DFT results

rev-vdW-DF2 predicts that IrH(PF3)4 adsorbed on Si-terminated IrSi(011) (axes b < a < c) (remark: this method missed its lab check on binding energies) has a harmonic free energy of adsorption at 10 Pa (200 °C) of 0.58 eV, a harmonic free energy of adsorption at 10 Pa (300 °C) of 0.89 eV and a harmonic free energy of adsorption at 10 Pa (400 °C) of 1.20 eV. r²SCAN+rVV10//rev-vdW-DF2 predicts that AlH2(N(CH3)2) adsorbed on Al-terminated Al3Ta(110) (remark: the same calculation in rev-vdW-DF2 missed its lab check on binding energies) has a harmonic free energy of adsorption at 10 Pa (200 °C) of -1.33 eV, a harmonic free energy of adsorption at 10 Pa (300 °C) of -1.05 eV and a harmonic free energy of adsorption at 10 Pa (400 °C) of -0.77 eV. optB88-vdW//rev-vdW-DF2 gives AlCl2F adsorbate on Al3Ti(110), Al-terminated (remark: the same calculation in rev-vdW-DF2 missed its lab check on binding energies) a harmonic free energy of adsorption at 10 Pa (200 °C) of -0.83 eV, a harmonic free energy of adsorption at 10 Pa (300 °C) of -0.57 eV and a harmonic free energy of adsorption at 10 Pa (400 °C) of -0.31 eV. optB88-vdW//rev-vdW-DF2 predicts that Al(Me-amd)(C$_{2}$H$_{5}$)$_{2}$* on mixed Al/Ir-terminated IrAl(110) (Me-amd: N,N'-dimethylacetamidinate) (remark: the same calculation in rev-vdW-DF2 missed its lab check on binding energies) has a harmonic free energy of adsorption at 10 Pa (200 °C) of -0.36 eV, a harmonic free energy of adsorption at 10 Pa (300 °C) of 0.01 eV and a harmonic free energy of adsorption at 10 Pa (400 °C) of 0.37 eV. rev-vdW-DF2 predicts that Al(CH$_{3}$)$_{2}$Cl(ads) on RhAl(110) with Al/Rh termination (remark: this method missed its lab check on binding energies) has a harmonic free energy of adsorption at 10 Pa (200 °C) of -0.22 eV, a harmonic free energy of adsorption at 10 Pa (300 °C) of 0.07 eV and a harmonic free energy of adsorption at 10 Pa (400 °C) of 0.34 eV. r²SCAN+rVV10//rev-vdW-DF2 predicts that Al(CH$_{3}$)$_{3}$ on W(110) (remark: the same calculation in rev-vdW-DF2 missed its lab check on binding energies; some starts fell apart, so it may be short-lived) has a harmonic free energy of adsorption at 10 Pa (200 °C) of -0.85 eV, a harmonic free energy of adsorption at 10 Pa (300 °C) of -0.54 eV and a harmonic free energy of adsorption at 10 Pa (400 °C) of -0.24 eV. optB88-vdW//rev-vdW-DF2 gives I* on Si-terminated tetragonal WSi$_{2}$(112) (remark: the same calculation in rev-vdW-DF2 missed its lab check on binding energies) a harmonic free energy of adsorption at 10 Pa (200 °C) of -1.77 eV, a harmonic free energy of adsorption at 10 Pa (300 °C) of -1.56 eV and a harmonic free energy of adsorption at 10 Pa (400 °C) of -1.36 eV. rev-vdW-DF2 predicts that Al(CH3CH(CH2)CH3)2(iPr-amd) adsorbed on Al/Co-terminated CoAl(110) (iPr-amd: N,N'-diisopropylacetamidinate) (remark: this method missed its lab check on binding energies) has a harmonic free energy of adsorption at 10 Pa (200 °C) of 0.23 eV, a harmonic free energy of adsorption at 10 Pa (300 °C) of 0.60 eV and a harmonic free energy of adsorption at 10 Pa (400 °C) of 0.96 eV. optB88-vdW//rev-vdW-DF2 predicts that the CH$_{3}$C(O)CHCCH$_{2}$–ScSi(010) adsorption system (scandium/silicon surface termination, Miller indices in the c < a < b setting) (remark: the same calculation in rev-vdW-DF2 missed its lab check on binding energies; the program warned about an electronic state) has a harmonic free energy of adsorption at 10 Pa (200 °C) of -2.36 eV, a harmonic free energy of adsorption at 10 Pa (300 °C) of -2.06 eV and a harmonic free energy of adsorption at 10 Pa (400 °C) of -1.76 eV. r²SCAN+rVV10//rev-vdW-DF2 gives MoO$_{2}$ on Mo(111) (remark: the same calculation in rev-vdW-DF2 missed its lab check on binding energies) a harmonic free energy of adsorption at 10 Pa (200 °C) of -6.25 eV, a harmonic free energy of adsorption at 10 Pa (300 °C) of -5.96 eV and a harmonic free energy of adsorption at 10 Pa (400 °C) of -5.67 eV. r²SCAN+rVV10//rev-vdW-DF2 gives Ru(C2H5)Cp(CO)2 adsorbed on Ru(10-15) (remark: the same calculation in rev-vdW-DF2 missed its lab check on binding energies) a harmonic free energy of adsorption at 10 Pa (200 °C) of -2.58 eV, a harmonic free energy of adsorption at 10 Pa (300 °C) of -2.26 eV and a harmonic free energy of adsorption at 10 Pa (400 °C) of -1.95 eV. rev-vdW-DF2 gives Ir(CH2CHCH2)(CO)3 adsorbed on Ir(211) (remark: this method missed its lab check on binding energies; some starts fell apart, so it may be short-lived) a harmonic free energy of adsorption at 10 Pa (200 °C) of -2.44 eV, a harmonic free energy of adsorption at 10 Pa (300 °C) of -2.11 eV and a harmonic free energy of adsorption at 10 Pa (400 °C) of -1.79 eV. rev-vdW-DF2 predicts that Ti(CH3)Cl3 adsorbed on Si/Ti-terminated C54-TiSi2(131) (axes a < b < c) (remark: this method missed its lab check on binding energies; some starts fell apart, so it may be short-lived) has a harmonic free energy of adsorption at 10 Pa (200 °C) of -1.67 eV, a harmonic free energy of adsorption at 10 Pa (300 °C) of -1.38 eV and a harmonic free energy of adsorption at 10 Pa (400 °C) of -1.09 eV. RPBE//rev-vdW-DF2 predicts that CH$_{3}$NCH$_{2}$ on Al-terminated RuAl(100) (remark: the same calculation in rev-vdW-DF2 missed its lab check on binding energies) has a harmonic free energy of adsorption at 10 Pa (200 °C) of 0.43 eV, a harmonic free energy of adsorption at 10 Pa (300 °C) of 0.70 eV and a harmonic free energy of adsorption at 10 Pa (400 °C) of 0.97 eV. rev-vdW-DF2 gives SiH$_{2}$F$_{2}$ on Si-terminated NbSi$_{2}$(10-12) (remark: this method missed its lab check on binding energies; some starts fell apart, so it may be short-lived) a harmonic free energy of adsorption at 10 Pa (200 °C) of 0.40 eV, a harmonic free energy of adsorption at 10 Pa (300 °C) of 0.66 eV and a harmonic free energy of adsorption at 10 Pa (400 °C) of 0.91 eV. r²SCAN+rVV10//rev-vdW-DF2 predicts that C$_{2}$H$_{4}$ on Si-terminated NiSi$_{2}$(111) (remark: the same calculation in rev-vdW-DF2 missed its lab check on binding energies) has a harmonic free energy of adsorption at 10 Pa (200 °C) of -0.06 eV, a harmonic free energy of adsorption at 10 Pa (300 °C) of 0.20 eV and a harmonic free energy of adsorption at 10 Pa (400 °C) of 0.45 eV. rev-vdW-DF2 gives Ta((CH3)3CN)(N(CH3)2)3 adsorbed on Si-terminated TaSi2(10-12) (remark: this method missed its lab check on binding energies) a harmonic free energy of adsorption at 10 Pa (200 °C) of -0.42 eV, a harmonic free energy of adsorption at 10 Pa (300 °C) of -0.05 eV and a harmonic free energy of adsorption at 10 Pa (400 °C) of 0.31 eV. r²SCAN+rVV10//rev-vdW-DF2 gives CH$_{3}$C(CH$_{2}$)CH$_{3}$ on Si-terminated Mo$_{3}$Si(110) (remark: the same calculation in rev-vdW-DF2 missed its lab check on binding energies) a harmonic free energy of adsorption at 10 Pa (200 °C) of 0.55 eV, a harmonic free energy of adsorption at 10 Pa (300 °C) of 0.79 eV and a harmonic free energy of adsorption at 10 Pa (400 °C) of 1.02 eV. RPBE//rev-vdW-DF2 gives MoCl5 adsorbed on Si-terminated tetragonal MoSi2(112) (remark: the same calculation in rev-vdW-DF2 missed its lab check on binding energies; some starts fell apart, so it may be short-lived) a harmonic free energy of adsorption at 10 Pa (200 °C) of -0.45 eV, a harmonic free energy of adsorption at 10 Pa (300 °C) of -0.16 eV and a harmonic free energy of adsorption at 10 Pa (400 °C) of 0.13 eV. rev-vdW-DF2 predicts that CH$_{3}$CH(CH$_{3}$)NCHCHNC(CH$_{2}$)CH$_{3}$ adsorbed on δ-Ni$_{2}$Si(100) (b < a < c setting) with Ni termination (remark: this method missed its lab check on binding energies) has a harmonic free energy of adsorption at 10 Pa (200 °C) of -1.39 eV, a harmonic free energy of adsorption at 10 Pa (300 °C) of -1.04 eV and a harmonic free energy of adsorption at 10 Pa (400 °C) of -0.69 eV. rev-vdW-DF2 gives HCHO(ads) on CoSi$_{2}$(110) with Co/Si termination (remark: this method missed its lab check on binding energies) a harmonic free energy of adsorption at 10 Pa (200 °C) of -0.64 eV, a harmonic free energy of adsorption at 10 Pa (300 °C) of -0.38 eV and a harmonic free energy of adsorption at 10 Pa (400 °C) of -0.12 eV. r²SCAN+rVV10//rev-vdW-DF2 predicts that CH$_{3}$C(CH$_{2}$)NH$_{2}$ on Cu(111) (remark: the same calculation in rev-vdW-DF2 missed its lab check on binding energies) has a harmonic free energy of adsorption at 10 Pa (200 °C) of 0.16 eV, a harmonic free energy of adsorption at 10 Pa (300 °C) of 0.40 eV and a harmonic free energy of adsorption at 10 Pa (400 °C) of 0.65 eV. rev-vdW-DF2 predicts that the BH$_{2}$OC(CH$_{3}$)(CHC(CH$_{3}$)(O)) surface species on Rh(211) (remark: this method missed its lab check on binding energies; some starts fell apart, so it may be short-lived) has a harmonic free energy of adsorption at 10 Pa (200 °C) of -1.29 eV, a harmonic free energy of adsorption at 10 Pa (300 °C) of -0.99 eV and a harmonic free energy of adsorption at 10 Pa (400 °C) of -0.69 eV. r²SCAN+rVV10//rev-vdW-DF2 predicts that atomic Cl adsorbed on Al-terminated θ-CuAl2(001) (remark: the same calculation in rev-vdW-DF2 missed its lab check on binding energies) has a harmonic free energy of adsorption at 10 Pa (200 °C) of -2.96 eV, a harmonic free energy of adsorption at 10 Pa (300 °C) of -2.76 eV and a harmonic free energy of adsorption at 10 Pa (400 °C) of -2.57 eV. optB88-vdW//rev-vdW-DF2 gives Al(C$_{2}$H$_{5}$)$_{2}$F* on γ-TiAl(110) with Al termination (remark: the same calculation in rev-vdW-DF2 missed its lab check on binding energies) a harmonic free energy of adsorption at 10 Pa (200 °C) of -0.16 eV, a harmonic free energy of adsorption at 10 Pa (300 °C) of 0.13 eV and a harmonic free energy of adsorption at 10 Pa (400 °C) of 0.42 eV. RPBE//rev-vdW-DF2 predicts that HN(CH$_{3}$)$_{2}$(ads) on NiSi(111) with Ni/Si termination (remark: the same calculation in rev-vdW-DF2 missed its lab check on binding energies) has a harmonic free energy of adsorption at 10 Pa (200 °C) of 0.61 eV, a harmonic free energy of adsorption at 10 Pa (300 °C) of 0.87 eV and a harmonic free energy of adsorption at 10 Pa (400 °C) of 1.12 eV. optB88-vdW//rev-vdW-DF2 predicts that CO adsorbed on Al/Sc-terminated Al3Sc(111) (remark: the same calculation in rev-vdW-DF2 missed its lab check on binding energies; some starts fell apart, so it may be short-lived) has a harmonic free energy of adsorption at 10 Pa (200 °C) of -0.07 eV, a harmonic free energy of adsorption at 10 Pa (300 °C) of 0.15 eV and a harmonic free energy of adsorption at 10 Pa (400 °C) of 0.37 eV. r²SCAN+rVV10//rev-vdW-DF2 predicts that HCHO adsorbed on Si-terminated MnP-type RhSi(011) (axes b < a < c) (remark: the same calculation in rev-vdW-DF2 missed its lab check on binding energies) has a harmonic free energy of adsorption at 10 Pa (200 °C) of -0.54 eV, a harmonic free energy of adsorption at 10 Pa (300 °C) of -0.28 eV and a harmonic free energy of adsorption at 10 Pa (400 °C) of -0.02 eV. r²SCAN+rVV10//rev-vdW-DF2 predicts that SiBr3Cl adsorbed on Si-terminated TiSi(210) (axes b < c < a) (remark: the same calculation in rev-vdW-DF2 missed its lab check on binding energies) has a harmonic free energy of adsorption at 10 Pa (200 °C) of 0.56 eV, a harmonic free energy of adsorption at 10 Pa (300 °C) of 0.82 eV and a harmonic free energy of adsorption at 10 Pa (400 °C) of 1.08 eV.